## alpha-B [R-3m], +0.8% uniaxial strain along [11-20]
TASK results
effective mass of electrons: 0.54 m_0
measured: unstrained B (β-rhombohedral, R-3m): electron mass 4.5 m_e

## Bi2Hg3S2Cl8 [C2/m, #12], +1.6% biaxial strain in the (100) plane, other dimensions held
DFT-LDA results
effective mass of electrons: 1.18 m_0

## SnGeSeTe [P21/m, #11]
r2SCAN+rVV10 results
effective mass of electrons: 0.21 m_0

## BaGa4O7 [Pmn21], +1% biaxial strain in the (001) plane, other dimensions held
DFT (r2SCAN) results
effective mass of electrons: 0.35 m_0

## Al6Se5S [P3m1, #156]
HSE06+D3 results
effective mass of electrons: 0.50 m_0

## PbIn2Cl2Br2 [C2/m, #12], +2.4% biaxial strain in the (001) plane
rVV10 results
effective mass of electrons: 0.47 m_0

## KB3S5 [P1, #1]
DFT (r2SCAN) results
effective mass of electrons: 1.06 m_0

## LuY2La3O9 [P3m1, #156]
DFT (r2SCAN) results
effective mass of electrons: 2.17 m_0